Simulation summary

## IrCu$_{2}$Al$_{4}$ in Cmmm, neutral vacancy on the iridium sublattice, 28 atoms per supercell
vdW-DF2 results
electronic DOS in a window of about ±0.4 eV centered on the Fermi energy: 0.234 states/eV per atom

## SrThBr$_{6}$, sulfur substitutional on bromine (next to 2 Th) in a sheet, 1 out of 24
HISS results
calculated HOMO-LUMO gap: 2.406 eV
M$_{tot}$ per cell: 1 Bohr magnetons
largest local magnetic moment (spin contribution): 0.759 Bohr magnetons

## PtTiNb2S8 in P3m1, Hf substituting for Nb (site 2 of 2), 1 in 8
rVV10 results
electronic DOS in a window of about ±0.4 eV centered on the Fermi energy: 0.394 states/eV per atom

## Ga2Al3 in R-3m, (10-11) surface, 5.0 Å film
r2SCAN results
average nearest-neighbor distance: 2.522 Å
film thickness measured between the outermost atomic centers: 3.729 Å
closest atom–atom distance: 2.488 Å

## ScTiO in P4/nmm, neutral Sc vacancy, 24-atom cell, from the pure elements
HSE06 results
remark: doubtful: it includes the strain energy of another functional's geometry
defect formation enthalpy ΔH$_{f}$: 0.8 eV

## Mo2S3Se in R3m, neutral Se vacancy (site 1 of 2), 36-atom cell, from the pure elements
LDA results
remark: doubtful: it includes the strain energy of another functional's geometry
defect formation enthalpy ΔH$_{f}$: 2.8 eV

## Sc$_{3}$AsS$_{2}$(10-10) slab in P-3m1, slab thickness = 12.9 Å
r2SCAN results
electronic DOS in a window of about ±0.2 eV centered on the Fermi energy: 0.446 states/eV per atom

## Sc$_{6}$ReO$_{12}$ in R-3
r²SCAN50 results
calculated HOMO-LUMO gap: 5.070 eV
largest local magnetic moment (spin contribution): 0.588 Bohr magnetons

## alpha-tantalum hemicarbide in P-3m1, iridium substitutional on tantalum, 1 out of 18
r2SCAN results
substitution energy E$_{sub}$: 2.0 eV

## Ga4SnSb2Te in I-42m, Bi substituting for Te, 1 in 4
optB88-vdW results
remark: doubtful: it includes the strain energy of another functional's geometry
substitution energy E$_{sub}$: 0.8 eV

## Ta$_{4}$FeP in P4/mcc, zinc substitutional on iron, 1 out of 4
HSE06 results
substitution energy E$_{sub}$: -0.5 eV

## Pb$_{4}$SnS$_{4}$Te(11-20) slab in R3m, slab thickness = 6.3 Å
PET-OMAD-S (machine-learned potential) results
remark: doubtful: the cells may differ in a second way, such as a distortion that only some of them made, so their differences needn't come from the stated change
specific surface energy: 0.5 J/m²